We ran LAK on r2SCAN geometries on an O atom (bonded to 2 Ga and 1 Zn; 2.95 Å from the defect) at an O vacancy with one H 4.0 Å away (charge -1; as H on metal; the missing O was bonded to 1 Ga and 2 Zn; the metals nearest to the vacant site are Zn at 1.4 Å, Zn at 1.7 Å, Ga at 2.1 Å, Ga at 3.1 Å and Zn at 3.2 Å) in amorphous GaZnO_x (Ga/Zn = 1/2) (remark: such values missed their lab check; a learned potential made the glass; metals trap two of the electrons, and in HSE06 such forms are almost never as stable as charge +1; the sign means little, as η is near 1) and found that its quadrupole coupling C_Q of ¹⁷O is -4.08 MHz.
When an O atom (bonded to 4 Zn at 1.93 to 2.49 Å) in amorphous InZnO_x (In/Zn = 1/5) (defect-free quenched configuration #3) is calculated with LAK on r2SCAN geometries (remark: such values missed their lab check; a learned potential made the glass), the quadrupole coupling C_Q of ¹⁷O is 3.33 MHz.
When an O atom (bonded to 1 In, 1 Ga and 2 Zn; 2.54 Å from the defect) at an O vacancy with one H 3.9 Å away (charge +1; as H on metal; the missing O was bonded to 1 In and 3 Zn; the metals nearest to the vacant site are Zn at 2.0 Å, Zn at 2.1 Å, Zn at 2.4 Å, In at 2.5 Å and In at 3.0 Å) in amorphous In-Ga-Zn-O (In:Ga:Zn = 3:1:1) is calculated with LAK on r2SCAN geometries (remark: such values missed their lab check; a learned potential made the glass), the quadrupole coupling C_Q of ¹⁷O is -2.89 MHz.
When an O atom (bonded to 2 In and 1 Ga; 2.96 Å from the defect) at an O vacancy holding one H (charge -1; as H on metal; the missing O was bonded to 2 In and 1 Ga; nearest metals Ga at 1.6 Å, In at 1.9 Å, In at 2.4 Å, In at 3.1 Å and Ga at 3.1 Å) in amorphous InGaO_x (In/Ga = 2/1) is calculated with LAK on r2SCAN geometries (remark: such values missed their lab check; a learned potential made the glass; metals trap two of the electrons, and in HSE06 such forms are almost never as stable as charge +1), the quadrupole coupling C_Q of ¹⁷O is 5.43 MHz.
When an O atom (bonded to 1 In and 2 Ga; 2.94 Å from the defect) at interstitial H (charge +1; as a hydroxyl; nearest metals Ga at 2.5 Å, Ga at 2.5 Å, Ga at 2.8 Å, Ga at 2.8 Å and In at 3.0 Å) in amorphous In-Ga-Zn-O (In:Ga:Zn = 1:4:1) is calculated with r²SCAN (remark: such values missed their lab check; a learned potential made the glass), the quadrupole coupling C_Q of ¹⁷O is 4.71 MHz and the field-gradient asymmetry η is 0.60.
When an O atom (bonded to 2 In and 1 Ga; to 3 In and 1 Ga without the defect; 2.50 Å from the defect) at an O vacancy holding one H (charge -1; as H on metal; the missing O was bonded to 3 In and 1 Zn; nearest metals Zn at 1.7 Å, In at 1.9 Å, In at 2.0 Å, In at 2.4 Å and Ga at 3.7 Å) in amorphous In-Ga-Zn-O (In:Ga:Zn = 2:1:1) is calculated with LAK on r2SCAN geometries (remark: such values missed their lab check; a learned potential made the glass; it may ionize in a larger cell; metals trap two of the electrons, and in HSE06 such forms are almost never as stable as charge +1), the quadrupole coupling C_Q of ¹⁷O is 4.57 MHz.
We ran LAK on r2SCAN geometries on an O atom (bonded to 3 In and 1 Zn at 1.98 to 2.20 Å) in amorphous In-Ga-Zn-O (In:Ga:Zn = 2:3:1) (defect-free quenched configuration #5) (remark: such values missed their lab check; a learned potential made the glass) and found that its quadrupole coupling C_Q of ¹⁷O is -1.87 MHz.
We ran HSE06 on r2SCAN geometries on an O atom (bonded to 2 Ga and 1 Zn; 2.32 Å from the defect) at an O vacancy holding one H (charge -1; as H on metal; the missing O was bonded to 1 Ga and 3 Zn; nearest metals Zn at 1.7 Å, Ga at 1.7 Å, Zn at 1.8 Å, Zn at 2.1 Å and Zn at 3.7 Å) in amorphous GaZnO_x (Ga/Zn = 1/1) (remark: such values missed their lab check; a learned potential made the glass; it may ionize in a larger cell; metals trap two of the electrons) and found that its quadrupole coupling C_Q of ¹⁷O is 5.65 MHz.